## tetragonal CdAu2LiCs in No. 119
r2SCAN results
D_calc: 8.05 g/cm^3
energy above the lowest-energy combination of other phases: 83 meV/atom
energy of cohesion: 2.35 eV/atom
density of states at the Fermi energy: 0.30 per eV per atom

## trigonal InCd2LuS4 in No. 164
HSE06 results
atomic volume: 25.4 Å^3/atom